crystal, space group, system, theory, volume per atom [Å³ per atom]
Mg₂Sc₄Te₇Se, No. 160, no spin, r2SCAN+rVV10, 30.4